{"compound": "amorphous phase of In-Ga-Zn-O with 10:1:1 cation stoichiometry", "system": "In atom (bonded to 5 O; to 6 O without the defect; 3.85 Å from the defect) at an O vacancy holding two H (charge +2; as one H on metal and a hydroxyl; the missing O was bonded to 3 In and 1 Ga; nearest metals Ga at 1.8 Å, In at 2.2 Å, In at 2.5 Å, In at 2.8 Å and In at 3.6 Å)", "method": "r2SCAN", "remark": "not checked against measurements; a learned potential made the glass; includes a lasting rearrangement of the glass; without the cell's charged background, about 0.2 eV higher per unit of positive charge; with the core hole its sign may differ", "initial-state ΔBE(In 1s) vs. the In mean in the defect-free film [eV]": -0.20, "In 1s binding energy shift without final-state effects, relative to the same atom in the absence of the defect [eV]": 0.09}
{"compound": "indium gallium oxide (amorphous, 1 In per 1 Ga)", "system": "In atom (bonded to 6 O; 2.80 Å from the defect) at two interstitial H from a split H2 (charge 0; as one H on metal and a hydroxyl; the metals nearest to either H are In at 1.8 Å, Ga at 2.3 Å, In at 2.7 Å, In at 2.7 Å and In at 2.8 Å)", "method": "r2SCAN", "remark": "not checked against measurements; a learned potential made the glass; with the core hole its sign may differ", "initial-state ΔBE(In 1s) vs. the In mean in the defect-free film [eV]": 0.12, "In 1s binding energy shift without final-state effects, relative to the same atom in the absence of the defect [eV]": 0.36}
{"compound": "amorphous InGaZnO4 (cooled at 3 K/ps)", "system": "In atom (bonded to 6 O; to 5 O without the defect; 3.68 Å from the defect) at an O vacancy (charge +2; the missing O was bonded to 3 Ga; nearest metals Ga at 1.6 Å, Ga at 2.1 Å, Ga at 2.7 Å, Ga at 2.7 Å and In at 3.2 Å)", "method": "r2SCAN", "remark": "not checked against measurements; a learned potential made the glass; includes a lasting rearrangement of the glass; without the cell's charged background, about 0.2 eV higher per unit of positive charge; with the core hole its sign may differ", "initial-state ΔBE(In 1s) vs. the In mean in the defect-free film [eV]": 0.04, "In 1s binding energy shift without final-state effects, relative to the same atom in the absence of the defect [eV]": 0.03}
{"compound": "indium zinc oxide (amorphous, 2 In per 1 Zn)", "system": "In atom (bonded to 5 O; 2.79 Å from the defect) at an O vacancy (charge +2; the missing O was bonded to 3 In; nearest metals In at 2.3 Å, In at 2.7 Å, In at 2.8 Å, Zn at 2.9 Å and Zn at 3.0 Å)", "method": "r2SCAN", "remark": "not checked against measurements; a learned potential made the glass; includes a lasting rearrangement of the glass; without the cell's charged background, about 0.2 eV higher per unit of positive charge; with the core hole its sign may differ", "initial-state ΔBE(In 1s) vs. the In mean in the defect-free film [eV]": 0.22, "In 1s binding energy shift without final-state effects, relative to the same atom in the absence of the defect [eV]": 0.46}
{"compound": "indium zinc oxide (amorphous, 5 In per 1 Zn)", "system": "In atom (bonded to 5 O; to 4 O without the defect; 2.65 Å from the defect) at interstitial H (charge +1; as a hydroxyl; nearest metals Zn at 2.4 Å, In at 2.7 Å, In at 2.8 Å, In at 3.0 Å and In at 3.5 Å)", "method": "r2SCAN", "remark": "not checked against measurements; a learned potential made the glass; without the cell's charged background, about 0.2 eV higher per unit of positive charge; with the core hole its sign may differ", "initial-state ΔBE(In 1s) vs. the In mean in the defect-free film [eV]": -0.24, "In 1s binding energy shift without final-state effects, relative to the same atom in the absence of the defect [eV]": -0.57}
{"compound": "indium gallium oxide (amorphous, 2 In per 1 Ga)", "system": "In atom (with a share of the trapped electrons; neighbours O at 2.20, 2.22, 2.27, 2.30 and 2.44 Å; nearest metal Ga at 2.93 Å; 2.07 Å from the defect) at an O vacancy (charge 0; the missing O was bonded to 1 In and 2 Ga; nearest metals Ga at 1.5 Å, In at 2.1 Å, Ga at 2.1 Å, In at 3.0 Å and In at 3.5 Å)", "method": "r2SCAN", "remark": "not checked against measurements; a learned potential made the glass; with the core hole its sign may differ", "initial-state ΔBE(In 1s) vs. the In mean in the defect-free film [eV]": 0.68, "In 1s binding energy shift without final-state effects, relative to the same atom in the absence of the defect [eV]": 0.24}
{"compound": "amorphous phase of In-Ga-Zn-O with 4:1:1 cation stoichiometry", "system": "In atom (bonded to 5 O; 3.93 Å from the defect) at an O vacancy (charge +2; the missing O was bonded to 4 In; nearest metals In at 2.0 Å, In at 2.6 Å, In at 2.6 Å, In at 2.7 Å and In at 3.6 Å)", "method": "r2SCAN", "remark": "not checked against measurements; a learned potential made the glass; includes a lasting rearrangement of the glass; without the cell's charged background, about 0.2 eV higher per unit of positive charge; with the core hole its sign may differ", "initial-state ΔBE(In 1s) vs. the In mean in the defect-free film [eV]": 0.49, "In 1s binding energy shift without final-state effects, relative to the same atom in the absence of the defect [eV]": 0.10}
{"compound": "amorphous phase of In-Ga-Zn-O with 2:3:1 cation stoichiometry", "system": "In atom (bonded to 5 O; to 6 O without the defect; 2.60 Å from the defect) at an O vacancy with one H 3.4 Å away (charge -1; as H on metal; the missing O was bonded to 2 In, 1 Ga and 1 Zn; the metals nearest to the vacant site are In at 1.5 Å, In at 1.8 Å, In at 2.6 Å, In at 2.8 Å and Ga at 3.4 Å)", "method": "r2SCAN", "remark": "not checked against measurements; a learned potential made the glass; metals trap two of the electrons, and in HSE06 such forms are almost never as stable as charge +1; without the cell's charged background, about 0.2 eV higher per unit of positive charge; with the core hole its sign may differ", "initial-state ΔBE(In 1s) vs. the In mean in the defect-free film [eV]": 0.12, "In 1s binding energy shift without final-state effects, relative to the same atom in the absence of the defect [eV]": 0.38}
{"compound": "indium gallium oxide (amorphous, 3 In per 1 Ga)", "system": "In atom (bonded to 6 O; 2.64 Å from the defect) at interstitial H (charge -1; as a hydroxyl; nearest metals Ga at 2.3 Å, In at 2.6 Å, In at 2.8 Å, Ga at 3.0 Å and In at 3.3 Å)", "method": "r2SCAN", "remark": "not checked against measurements; a learned potential made the glass; the structure isn't a minimum in HSE06; it may ionize in a larger cell; metals trap two of the electrons, and in HSE06 such forms are almost never as stable as charge +1; includes a lasting rearrangement of the glass; without the cell's charged background, about 0.2 eV higher per unit of positive charge; with the core hole its sign may differ", "initial-state ΔBE(In 1s) vs. the In mean in the defect-free film [eV]": 0.09, "In 1s binding energy shift without final-state effects, relative to the same atom in the absence of the defect [eV]": 0.17}
{"compound": "amorphous phase of In-Ga-Zn-O with 2:1:3 cation stoichiometry", "system": "In atom (bonded to 6 O; 3.98 Å from the defect) at an O vacancy holding one H (charge -1; as H on metal; the missing O was bonded to 1 In and 3 Zn; nearest metals In at 1.6 Å, Zn at 2.0 Å, Zn at 2.0 Å, Zn at 2.2 Å and Zn at 3.1 Å)", "method": "r2SCAN", "remark": "not checked against measurements; a learned potential made the glass; it may ionize in a larger cell; metals trap two of the electrons, and in HSE06 such forms are almost never as stable as charge +1; without the cell's charged background, about 0.2 eV higher per unit of positive charge; with the core hole its sign may differ", "initial-state ΔBE(In 1s) vs. the In mean in the defect-free film [eV]": -0.37, "In 1s binding energy shift without final-state effects, relative to the same atom in the absence of the defect [eV]": -0.19}
{"compound": "amorphous In-Zn oxide (In:Zn = 1:1)", "system": "In atom (bonded to 5 O; to 6 O without the defect; 2.83 Å from the defect) at an O vacancy with one H 2.0 Å away (charge -1; as H on metal; the missing O was bonded to 3 In and 1 Zn; the metals nearest to the vacant site are Zn at 1.5 Å, In at 2.0 Å, In at 2.3 Å, In at 2.8 Å and In at 3.0 Å)", "method": "r2SCAN", "remark": "not checked against measurements; a learned potential made the glass; it may ionize in a larger cell; metals trap two of the electrons, and in HSE06 such forms are almost never as stable as charge +1; without the cell's charged background, about 0.2 eV higher per unit of positive charge; with the core hole its sign may differ", "initial-state ΔBE(In 1s) vs. the In mean in the defect-free film [eV]": 0.09, "In 1s binding energy shift without final-state effects, relative to the same atom in the absence of the defect [eV]": -0.04}
{"compound": "amorphous phase of In-Ga-Zn-O with 1:3:6 cation stoichiometry", "system": "In atom (bonded to 6 O; 3.61 Å from the defect) at an O vacancy (charge +2; the missing O was bonded to 1 Ga and 3 Zn; nearest metals Zn at 1.7 Å, Ga at 2.3 Å, Ga at 2.6 Å, Zn at 2.8 Å and Zn at 2.8 Å)", "method": "r2SCAN", "remark": "not checked against measurements; a learned potential made the glass; includes a lasting rearrangement of the glass; without the cell's charged background, about 0.2 eV higher per unit of positive charge; with the core hole its sign may differ", "initial-state ΔBE(In 1s) vs. the In mean in the defect-free film [eV]": -0.10, "In 1s binding energy shift without final-state effects, relative to the same atom in the absence of the defect [eV]": -0.12}
{"compound": "amorphous phase of In-Ga-Zn-O with 5:1:3 cation stoichiometry", "system": "In atom (bonded to 5 O; to 6 O without the defect; 1.85 Å from the defect) at an O vacancy (charge 0; the missing O was bonded to 4 In; nearest metals In at 1.8 Å, In at 1.9 Å, In at 1.9 Å, In at 3.6 Å and In at 3.7 Å)", "method": "r2SCAN", "remark": "not checked against measurements; a learned potential made the glass; with the core hole its sign may differ", "initial-state ΔBE(In 1s) vs. the In mean in the defect-free film [eV]": 0.24, "In 1s binding energy shift without final-state effects, relative to the same atom in the absence of the defect [eV]": 0.69}
{"compound": "amorphous phase of In-Ga-Zn-O with 3:1:1 cation stoichiometry", "system": "In atom (bonded to 6 O; 3.73 Å from the defect) at an O vacancy holding two H (charge 0; as two H on metals; the missing O was bonded to 1 In and 2 Ga; nearest metals Ga at 2.0 Å, Ga at 2.2 Å, In at 2.7 Å, In at 3.4 Å and In at 3.6 Å)", "method": "r2SCAN", "remark": "not checked against measurements; a learned potential made the glass; with the core hole its sign may differ", "initial-state ΔBE(In 1s) vs. the In mean in the defect-free film [eV]": -0.22, "In 1s binding energy shift without final-state effects, relative to the same atom in the absence of the defect [eV]": -0.14}
{"compound": "amorphous phase of In-Ga-Zn-O with 5:1:6 cation stoichiometry", "system": "In atom (bonded to 6 O; 3.03 Å from the defect) at an O vacancy with one H 2.7 Å away (charge -1; as H on metal; the missing O was bonded to 1 In, 1 Ga and 1 Zn; the metals nearest to the vacant site are Ga at 1.6 Å, Zn at 1.7 Å, In at 2.3 Å, Zn at 3.2 Å and Zn at 3.7 Å)", "method": "r2SCAN", "remark": "not checked against measurements; a learned potential made the glass; it may ionize in a larger cell; metals trap two of the electrons, and in HSE06 such forms are almost never as stable as charge +1; without the cell's charged background, about 0.2 eV higher per unit of positive charge; with the core hole its sign may differ", "initial-state ΔBE(In 1s) vs. the In mean in the defect-free film [eV]": -0.25, "In 1s binding energy shift without final-state effects, relative to the same atom in the absence of the defect [eV]": 0.04}
{"compound": "amorphous In-Ga-Zn oxide (In:Ga:Zn = 3:2:1)", "system": "In atom (bonded to 5 O; 3.17 Å from the defect) at an O vacancy holding two H (charge 0; as two H on metals; the missing O was bonded to 1 In, 1 Ga and 1 Zn; nearest metals Ga at 1.8 Å, Zn at 1.9 Å, In at 2.2 Å, Ga at 3.2 Å and Ga at 3.5 Å)", "method": "r2SCAN", "remark": "not checked against measurements; a learned potential made the glass; with the core hole its sign may differ", "initial-state ΔBE(In 1s) vs. the In mean in the defect-free film [eV]": 0.35, "In 1s binding energy shift without final-state effects, relative to the same atom in the absence of the defect [eV]": 0.11}